Simulation summary

Calculations on a neutral C interstitial in Cu13Ni2 in #2 (30-atom cell, Cu-rich) with PBEsol yield a formation energy of 2.22 eV. Calculations on a neutral P vacancy (site 2 of 2) in Ga8P3As5 in P2 (32-atom cell, from the pure elements) with HSE06 (remark: doubtful: it includes the strain energy of another functional's geometry) yield a formation energy of 3.91 eV. With r²SCAN+SOC, we obtain for a neutral Li interstitial in MgZn4Se4Te in Cm (30-atom cell, from the pure elements) (remark: doubtful: it includes the strain energy of another functional's geometry) a formation energy of 0.85 eV. With r²SCAN+D3(BJ)-ATM, we obtain for a neutral Pt-site vacancy in Ag5Pt in #123 (24-atom cell, Pt-rich) a formation energy of 0.93 eV. Calculations on a neutral Al-on-Zr antisite in Al3FeZr2 in #166 (24-atom cell, from the pure elements) with r2SCAN yield a formation energy of 1.08 eV. With HSE06, we obtain for a neutral vanadium-site vacancy (site 5 of 5) in IrMoV14 in #123 (32-atom cell, from the pure elements) (remark: doubtful: it includes the strain energy of another functional's geometry) a formation energy of 2.97 eV. Calculations on a neutral Hf-site vacancy in SnPd9Hf2 in #123 (24-atom cell, from the pure elements) with PET-OMAD-S (machine-learned potential) yield a formation energy of 4.86 eV. Calculations on a neutral Sr-site vacancy in ordered Ba0.5Sr0.5Au2 in #191 (24-atom cell, from the pure elements) with r²SCAN+D4 yield a formation energy of 3.48 eV. Calculations on a neutral Pd-site vacancy (site 1 of 2) in Pd4FeTi in #65 (36-atom cell, from the pure elements) with MACE-MPA-0 (machine-learned potential) yield a formation energy of 1.82 eV. With HSE06, we obtain for a neutral Ge-site vacancy (site 3 of 3) in InPt3La2Ge4 in #115 (30-atom cell, from the pure elements) (remark: doubtful: it includes the strain energy of another functional's geometry) a formation energy of 1.26 eV. With MACE-MPA-0 (machine-learned potential), we obtain for a neutral Si vacancy (4-fold site) in RhSi2 in Cmce (48-atom cell, Si-rich) a formation energy of 1.46 eV. Calculations on a neutral Si-on-Ga antisite in ordered Ba0.5Ca0.5GaSi in #194 (36-atom cell, from the pure elements) with vdW-DF3-opt2 (remark: doubtful: it includes the strain energy of another functional's geometry) yield a formation energy of 0.26 eV. With PBEsol, we obtain for a neutral Zn-site vacancy in ZnCsAs in #187 (36-atom cell, from the pure elements) a formation energy of 1.94 eV. Calculations on a neutral As-site vacancy (next to 3 Os and 6 Zr) in OsZrAs in #157 (27-atom cell, from the pure elements) with PET-OMAD-S (machine-learned potential) yield a formation energy of 3.57 eV. With r²SCAN+rVV10+SOC, we obtain for a neutral Kr interstitial in NaZnP in P63/mmc (24-atom cell, from the pure elements) (remark: doubtful: it includes the strain energy of another functional's geometry) a formation energy of 2.82 eV. Calculations on a neutral Ca-on-Au antisite (3-fold site) in Sn2Au3Ca2 in #12 (42-atom cell, from the pure elements) with r²SCAN+SOC (remark: doubtful: it includes the strain energy of another functional's geometry) yield a formation energy of 0.84 eV.